DFT results

LDA gives wurtzite GaN alloyed with Mg and Ge at 25% and 25% of the cation sites, respectively (stress-free, Ga24Mg12Ge12N48 SQS supercell, one configuration) (remark: not checked against measurements) a clamped static relative permittivity perpendicular to the c axis of 9.89 and a static relative permittivity εr along c at constant strain of 10.83.

PBEsol predicts that wurtzite AlN alloyed with Ca and V at 16.7% and 8.33% of the cation sites, respectively (stress-free, Al36Ca8V4N48 SQS supercell, one configuration) has a clamped static relative permittivity perpendicular to the c axis of 11.01 and a static relative permittivity εr along c at constant strain of 12.81.

r2SCAN predicts that wurtzite GaN alloyed with Sr and Si at 8.33% and 8.33% of the cation sites, respectively (stress-free, Ga40Sr4Si4N48 SQS supercell, one configuration) (remark: not checked against measurements) has a clamped static relative permittivity perpendicular to the c axis of 10.57 and a static relative permittivity εr along c at constant strain of 12.22.

r2SCAN+rVV10 gives wurtzite-phase AlN in which arsenic occupies 8.33% of the anion positions (relaxed lattice, Al48N44As4 simulation cell) a clamped static relative permittivity perpendicular to the c axis of 8.61 and a static relative permittivity εr along c at constant strain of 10.78.

PBEsol gives wurtzite-structure ZnO with 16.7% of its cation sites occupied by Mg ((0001) epitaxial film, 0% biaxial strain, alloy modeled by one Zn40Mg8O48 SQS) (remark: not checked against measurements) a clamped static relative permittivity perpendicular to the c axis of 8.84 and a static relative permittivity εr along c at constant strain of 9.79.

HSE06 predicts that Be/O co-substituted wurtzite Al0.75Sc0.25N (4.17% of cation sites Be, 4.17% of anion sites O) (stress-free, Al34Sc12Be2N46O2 SQS supercell, one configuration) has a clamped static relative permittivity perpendicular to the c axis of 8.79 and a static relative permittivity εr along c at constant strain of 11.97.

r2SCAN+rVV10 predicts that wurtzite AlN with Mg on 12.5% of the cation sites and Si on 12.5% of the cation sites (stress-free, one quasi-random Al36Mg6Si6N48 cell) has a clamped static relative permittivity perpendicular to the c axis of 8.05 and a static relative permittivity εr along c at constant strain of 9.37.

r2SCAN+rVV10 gives wz-Al0.75Sc0.25N with Ge and compensating vacancies on 6.25% and 2.08% of the cation lattice sites, respectively (stress-free, Al32Sc12Ge3N48 SQS supercell, one configuration) a clamped static relative permittivity perpendicular to the c axis of 9.32 and a static relative permittivity εr along c at constant strain of 12.23.

r2SCAN predicts that wurtzite AlN alloyed with Zn and Si at 16.7% and 16.7% of the cation sites, respectively ((0001) epitaxial film, -2% biaxial strain, alloy modeled by one Al32Zn8Si8N48 SQS) (remark: not checked against measurements) has a clamped static relative permittivity perpendicular to the c axis of 8.17 and a static relative permittivity εr along c at constant strain of 9.44.

LDA gives wurtzite AlN with Er on 50% of the cation sites (stress-free, one quasi-random Al24Er24N48 cell) a clamped static relative permittivity perpendicular to the c axis of 11.10 and a static relative permittivity εr along c at constant strain of 15.47.

LDA gives wurtzite AlN with Mg on 25% of the cation sites and Sn on 25% of the cation sites (stress-free, one quasi-random Al24Mg12Sn12N48 cell) a clamped static relative permittivity perpendicular to the c axis of 9.62 and a static relative permittivity εr along c at constant strain of 11.35.

PBEsol gives wurtzite GaN alloyed with Mg and Si at 16.7% and 16.7% of the cation sites, respectively ((0001) epitaxial film, +2% biaxial strain, alloy modeled by one Ga32Mg8Si8N48 SQS) (remark: not checked against measurements) a clamped static relative permittivity perpendicular to the c axis of 10.86 and a static relative permittivity εr along c at constant strain of 11.45.

r2SCAN+rVV10 predicts that wurtzite AlN alloyed with Be and Ti at 16.7% and 16.7% of the cation sites, respectively (stress-free, Al32Be8Ti8N48 SQS supercell, one configuration) has a clamped static relative permittivity perpendicular to the c axis of 10.23 and a static relative permittivity εr along c at constant strain of 13.95.

PBEsol gives wurtzite-structure ZnO with 8.33% of its cation sites occupied by Ca ((0001) epitaxial film, +1% biaxial strain, alloy modeled by one Zn44Ca4O48 SQS) (remark: not checked against measurements) a clamped static relative permittivity perpendicular to the c axis of 9.77 and a static relative permittivity εr along c at constant strain of 11.09.

r2SCAN+rVV10 gives wurtzite ZnO with Mg on 50% of the cation sites, with the dopants confined to every second basal plane (stress-free, Zn24Mg24O48 cell) (remark: not checked against measurements) a clamped static relative permittivity perpendicular to the c axis of 6.89 and a static relative permittivity εr along c at constant strain of 7.51.

r2SCAN+rVV10 predicts that wurtzite ZnO with Mg on 33.3% of the cation sites ((0001) film at +3% biaxial strain, one quasi-random Zn32Mg16O48 cell) (remark: not checked against measurements) has a clamped static relative permittivity perpendicular to the c axis of 7.66 and a static relative permittivity εr along c at constant strain of 9.59.

PBEsol predicts that wurtzite GaN alloyed with Ca and Hf at 8.33% and 8.33% of the cation sites, respectively (stress-free, Ga40Ca4Hf4N48 SQS supercell, one configuration) (remark: not checked against measurements) has a clamped static relative permittivity perpendicular to the c axis of 10.93 and a static relative permittivity εr along c at constant strain of 13.05.

r2SCAN predicts that wurtzite AlN alloyed with Sr and Ge at 8.33% and 8.33% of the cation sites, respectively (stress-free, Al40Sr4Ge4N48 SQS supercell, one configuration) has a clamped static relative permittivity perpendicular to the c axis of 8.77 and a static relative permittivity εr along c at constant strain of 11.24.

HSE06 predicts that wurtzite Al0.75Sc0.25N with Y on 16.7% of the cation sites (stress-free, one quasi-random Al28Sc12Y8N48 cell) has a clamped static relative permittivity perpendicular to the c axis of 10.06 and a static relative permittivity εr along c at constant strain of 14.25.

HSE06 predicts that wurtzite-structure AlN with 16.7% of its cation sites occupied by Cr (stress-free, Al40Cr8N48 SQS supercell, one configuration) has a clamped static relative permittivity perpendicular to the c axis of 9.54 and a static relative permittivity εr along c at constant strain of 10.61.

PBEsol predicts that wurtzite GaN with Gd on 33.3% of the cation sites ((0001) film at +2% biaxial strain, one quasi-random Ga32Gd16N48 cell) (remark: not checked against measurements) has a clamped static relative permittivity perpendicular to the c axis of 13.13 and a static relative permittivity εr along c at constant strain of 17.42.

r2SCAN gives wz-Al0.75Sc0.25N with Si and compensating vacancies on 6.25% and 2.08% of the cation lattice sites, respectively ((0001) epitaxial film, -2% biaxial strain, alloy modeled by one Al32Sc12Si3N48 SQS) (remark: not checked against measurements) a clamped static relative permittivity perpendicular to the c axis of 9.10 and a static relative permittivity εr along c at constant strain of 11.50.

r2SCAN predicts that wurtzite Al0.75Sc0.25N alloyed with Zn and Hf at 2.08% and 2.08% of the cation sites, respectively (stress-free, Al34Sc12HfZnN48 SQS supercell, one configuration) has a clamped static relative permittivity perpendicular to the c axis of 9.28 and a static relative permittivity εr along c at constant strain of 12.26.

LDA gives wurtzite-structure AlN with 41.7% of its cation sites occupied by Sc (stress-free, Al28Sc20N48 SQS supercell, one configuration) a clamped static relative permittivity perpendicular to the c axis of 10.18 and a static relative permittivity εr along c at constant strain of 15.74.